formula	space group	method	remark	energy of mixing from LiN3 and NaN3 in the C2/m structure [meV/atom]
NaLi2N9	C2/m	DFT-HSE06	doubtful: it includes the strain energy of another functional's geometry	8.105